Simulation summary

compound; space group; case; functional; remark; result
monoclinic (P21/c) HfO2 with La on 12.5% of the cation sites and compensating vacancies on 3.12% of the O sites, with the dopants filling adjacent cation planes in turn, normal to the polar phase's c axis; -; stress-free, Hf28La4O62 cell; r2SCAN+rVV10; -; "ECN(La) 7.1; average bond length lav of La 2.426 Å; ECN(Hf) 6.4; average bond length lav of Hf 2.119 Å; ECN(O) 3.2; average bond length lav of O 2.134 Å"
gas-phase abstraction Rh(C2H4)2(acac) + O → Rh(CH3C(O)CHC(CH2)O)(C2H4)2 + OH; -; acac: acetylacetonate; r2SCAN-D4//ωB97X-D3(BJ); the same calculation in ωB97M-V missed its lab check on transition metals' reaction enthalpies; reaction enthalpy ΔHr (298 K) -63.4 kJ/mol
ZrHfO4; No. 4; Sr-on-Hf substitution, alloy with ordered site occupancies; r2SCAN with HSE06 band edges + a polaron self-interaction correction; "a charge may not be stable; such peaks were too low in GaN"; PL band maximum ħω_max for radiative capture of a CBM electron in charge state -1 3.06 eV
2×1-reconstructed (100) face of silicon with each row consisting of identically oriented NH2–Si–Si–H dimers; -; band of the Si-N stretch of NH2 bonded to Si (4 modes per cell) at the reacting site before the step N-H* + HfCl4 → N-HfCl3* + HCl, slab model with a cell area of 1.2 nm²; r2SCAN+rVV10; -; "ν̃_harm of the band's lowest-wavenumber component 795 cm^-1; highest harmonic frequency in the band 817 cm^-1"
ZnO in the NaCl (B1) structure containing 8.33% lithium and 8.33% aluminum on the metal sites; -; 0 GPa, Zn40Li4Al4O48 quasirandom supercell, single configuration; DFT (LDA); the same calculation in r2SCAN+rVV10 missed its lab check; relative energy (wurtzite phase = 0) 122.0 meV per formula unit
alpha-Al2O3; No. 167; Ge-C pair (Ge(Al)–C(O)), Q = +1, S = 1, ~C1; DD-PBE0 on HSE06 geometries; -; "spin population summed over all Al atoms 0.16 electrons; spin population summed over all C atoms 1.46 electrons; spin population summed over all Ge atoms 0.01 electrons; spin population summed over all O atoms 0.37 electrons"
BeCu; No. 221; tensile axis ∥ [111], all other σij = 0; DFT-r2SCAN; past the first instability in r2SCAN; "energy relative to the unstrained structure at 27.5% tensile strain 329.9 meV per atom; energy relative to the unstrained structure at 30% tensile strain 366.2 meV per atom"
a-Ga-Zn-O (cation ratio Ga:Zn = 2:1); -; "Ga atom (bonded to 4 O; 3.79 Å from the defect) at an O vacancy (charge +2; the missing O was bonded to 2 Ga and 1 Zn; nearest metals Zn at 2.2 Å, Ga at 2.7 Å, Ga at 3.3 Å, Ga at 3.5 Å and Zn at 3.5 Å)"; DFT-r2SCAN; "such values missed their lab check; a learned potential made the glass"; "⁷¹Ga quadrupole coupling constant (C_Q) 22.4 MHz; quadrupolar asymmetry parameter ηQ 0.86"
O at the symmetric Σ5 (210)[001] tilt GB in W (bcc); -; at interstitial sites, 1.11 atoms nm⁻² of solute; LAK + Landauer transport; "the same calculation in r2SCAN missed its lab check on pure metals' clean boundaries; may not be converged"; "additional specific resistance due to the solute 0.070 fΩ m²; areal resistance 1.66 fΩ m²; average probability of electron reflection 55.4 %; G/A (Landauer) 0.3332 ×10¹⁵ S/m²"
Rh(acac)(cod) adsorbed on Rh(111) precovered with 4.5 C2H5 per nm²; -; 1.57 nm² cell, acac: acetylacetonate, cod: 1,5-cyclooctadiene; r2SCAN+rVV10//rev-vdW-DF2; "the same calculation in rev-vdW-DF2 missed its lab check on clean surfaces; the slab's lower magnetic state isn't used"; adsorption energy E_ads (negative = bound) -1.02 eV
hydroxylated monoclinic HfO2(-111), with 2.3 terminal OH and 2.3 bridging OH per nm²; -; band of the O-H stretch of OH bonded to Al and Hf (one mode per cell) at the reacting site after the step O-H* + AlMe3 → O-AlMe2* + CH4, 1.3 nm² cell; r2SCAN+rVV10; "such values missed their lab check in r2SCAN+rVV10; the product may have lower forms"; "wave number (harmonic) 3749 cm^-1; anharmonic frequency (Morse estimate) 3562 cm^-1; harmonic frequency of the deuterated isotopologue (D replacing H) 2728 cm^-1"
Mo; Im-3m; Al-P pair (Al on Mo's site and P on Mo's site), 108-site supercell, 3.23 Å apart, on lattice sites 3.15 Å apart, sharing 4 host neighbours; RPBE on rescaled r2SCAN geometries; the same calculation in r2SCAN missed its lab check on indium's pairs in Cu and Ag; binding energy (positive for attraction) -0.134 eV